NbMo$_3$Se$_6$Te$_2$ (P3m1) ((0001)-plane biaxial strain: -1.6%) was studied in r²SCAN+D3(BJ), where its relative change in the (0001) interplanar spacing equals 0.728 %. Within DFT (r2SCAN), InGa6As3Sb4 (R3m) (-2% biaxial strain in the (0001) plane) is found to have a relative change in the (0001) interplanar spacing of 0.958 %. 6R-TaSe$_2$ (R3m) ((0001)-plane biaxial strain: -0.5%) was studied in r²SCAN+D3(BJ), where its relative change in the (0001) interplanar spacing equals 0.203 %. Ni$_3$Co (P6$_3$/mmc) ((0001)-plane biaxial strain: +2.4%) was studied in DFT (PBEsol), where its relative change in the (0001) interplanar spacing equals -1.670 %. Within DFT (PBEsol), ZnAuSb (P6$_3$mc) ((0001)-plane biaxial strain: -3%) is found to have a relative change in the (0001) interplanar spacing of 3.725 %. 1T-HfTe$_2$ ((0001)-plane biaxial strain: -1.2%) was studied in r²SCAN+D3(BJ), where its relative change in the (0001) interplanar spacing equals 0.622 %. Within hybrid DFT (HSE06), InAl3Sb2As2 (R3m) (-1.5% biaxial strain in the (0001) plane) is found to have a relative change in the (0001) interplanar spacing of 0.815 %. Y3PdNiCuSi3 (P-6) (+1.2% biaxial strain in the (0001) plane) was studied in DFT (r2SCAN), where its relative change in the (0001) interplanar spacing equals -1.076 %. Within DFT (r2SCAN), TaWIr$_6$ (P-6m2) ((0001)-plane biaxial strain: +1%) is found to have a relative change in the (0001) interplanar spacing of -0.585 %. Ta4MoSSe9 (R3m) (-1.2% biaxial strain in the (0001) plane) was studied in r²SCAN+rVV10, where its relative change in the (0001) interplanar spacing equals 0.459 %. PtCu$_5$Al$_4$ (P3m1) ((0001)-plane biaxial strain: -1.2%) was studied in DFT (r2SCAN), where its relative change in the (0001) interplanar spacing equals 0.827 %. Within DFT (r2SCAN), BaCu4P2 (R-3m) (-3% biaxial strain in the (0001) plane) is found to have a relative change in the (0001) interplanar spacing of 2.213 %. Sn3Ge2Si (P3m1) (+1.5% biaxial strain in the (0001) plane) was studied in DFT (r2SCAN), where its relative change in the (0001) interplanar spacing equals -0.759 %. Within DFT (PBEsol), D019 MoCo3 (P63/mmc) (+0.5% biaxial strain in the (0001) plane) is found to have a relative change in the (0001) interplanar spacing of -0.304 %. Within DFT (r2SCAN), TiW$_2$AlC$_2$ (P6$_3$/mmc) ((0001)-plane biaxial strain: +3%) is found to have a relative change in the (0001) interplanar spacing of -2.220 %. Within DFT (r2SCAN), Sr$_2$Cu$_2$Al (R-3m) ((0001)-plane biaxial strain: -1.2%) is found to have a relative change in the (0001) interplanar spacing of 0.000 %.